Within hybrid DFT (HSE06), the neutral lanthanum vacancy in SrLa2RuO6 [R-3, #148] (30-atom cell) is found to have a mean outward NN displacement Δr around the defect of 0.301 angstrom and a largest host-atom relaxation distance of 0.347 angstrom.

B5PAs3Sb (11-20) [R3m, #160] (3.4 Å film) was studied in r2SCAN+D3(BJ)-ATM (remark: doubtful: it includes the strain energy of another functional's geometry), where its γ_surf equals 1.15 J/m2.

Within DFT (PBEsol), EuPdP (11-20) [P6_3/mmc, #194] (4.1 Å film) is found to have a mean nearest-neighbor separation of 2.524 angstrom, a height difference between the highest and lowest nuclei in the film of 2.104 angstrom and a minimum interatomic distance of 2.298 angstrom.

Within rVV10, a sheet of In2SeS [Imm2] (2 layers) is found to have a me* of 0.17 mₑ.

RuFeP4 (110) [P2/m, #10] (12.2 Å film) was studied in HISS, where its calculated Eg (direct) equals 0.456 eV.

Within hybrid DFT (HSE06), Al5As3PSb [Cm, #8] is found to have a calculated E_gap of 1.46 eV.

Ru substituting for Ir in TiFeIrGa [F-43m] (1 in 8) was studied in PET-OMat-S (machine-learned potential), where its substitution energy E_sub equals 0.51 eV.

Within r2SCAN+rVV10, vanadium-site bismuth (site 3 of 3) in Ba2V3O9 [P2_1, #4] (1 in 6) is found to have a cell spin magnetic moment of 0.000 μB and a maximum local spin moment of 0.000 μB.

Within PBEsol+DMFT, manganese-site aluminum (site 2 of 2) in MnBi2S4 [P-1, #2] (1 in 4) (remark: not the ground state) is found to have a maximum long-time d-shell magnetic moment in the paramagnetic phase of 4.784 μB and a largest instantaneous d-shell moment m_inst of 4.807 μB.

Within hybrid DFT (HSE06), Sc3Pd2Zn3 (10-10) [P-62m, #189] (6.0 Å film) (remark: doubtful) is found to have a N(E) within ~0.2 eV of EF of 0.714 states/eV per atom.

A sheet of Zr2WTiTe8 [C2/m] (1 layer) was studied in optB86b-vdW, where its N(E) within ~0.2 eV of EF equals 0.674 states/eV per atom.

Hg substituting for In (9-fold site) in Y3PtIn5 [P31m] (1 in 15) was studied in hybrid DFT (HSE06), where its N(E) within ~0.4 eV of EF equals 0.245 states/eV per atom.

ZnHg3S4 [P6_3mc, #186] was studied in HSE12s (remark: doubtful: it includes the strain energy of another functional's geometry), where its enthalpy of mixing ΔH_mix from the P63mc end members ZnS and HgS equals 6.638 meV per atom.

Platinum-site niobium in PtTe [R-3m, #166] (1 in 14) was studied in optB88-vdW, where its N(E) within ~0.4 eV of EF equals 0.478 states/eV per atom.

The neutral argon interstitial in Sc3ZnO [Pm-3m, #221] (40-atom cell, from the pure elements) was studied in hybrid DFT (HSE06) (remark: doubtful: it includes the strain energy of another functional's geometry), where its formation energy equals 7.10 eV.

Antimony-site silicon in A15 V3Sb (1 in 8) was studied in PBEsol+DMFT, where its maximum long-time d-shell magnetic moment in the paramagnetic phase equals 0.162 μB and its largest instantaneous d-shell moment m_inst equals 1.913 μB.